Computed values

C substituting for N in Zr4GaPN2 (P-6m2) (1 in 8) was studied in r2SCAN+D3(BJ)-ATM, where its substitutional energy equals 1.35 eV.
Ta(001) (Im3̄m) (film thickness 14.8 Å) was studied in SCAN+rVV10, where its electron work function equals 3.87 eV. In the lab, the (001) surface of Ta (Im-3m) shows a work function of 4.15 eV (single crystal, (001) face).
A neutral N interstitial in HfTa2Nb3N6 (P-6m2) (48-atom cell) was studied in PBEsol, where its N(E) within ~0.4 eV of EF equals 0.226 states/eV per atom.
Within r2SCAN, a (001) film of Mn2Zn5 (about 10 Å thick ({11-23} on the underlying hexagonal axes)) (remark: not the ground state; doubtful) is found to have an electron work function of 3.88 eV.